Computed values

[r²SCAN] orthorhombic La-Pd-Ag compound La3Pd2Ag3 [Cmcm, no. 63]: average volume of lanthanum atoms by Bader partitioning = 23.5 Å^3, average volume of palladium atoms by Bader partitioning = 24.1 Å^3, average volume of silver atoms by Bader partitioning = 25.3 Å^3